Computed values

α-Ga2O3 (space group R-3c), interstitial Au by HSE06 (remark: this charge state isn't settled) → distance from the Au atom to its nearest neighbour, O (charge +1) 2.10 Å, distance from the Au atom to its nearest neighbour, O (charge -1) 2.29 Å
PZT 50/50 (space group R3m, no. 160), Au$_\text{Zr}$ defect by HSE06 (remark: this charge state isn't settled) → distance from the Au atom to its nearest neighbour, O (charge -1) 1.97 Å, displacement of the Au atom from the lattice site (charge -1) 0.22 Å, distance from the Au atom to its nearest neighbour, O (charge -3) 1.95 Å, displacement of the Au atom from the lattice site (charge -3) 1.15 Å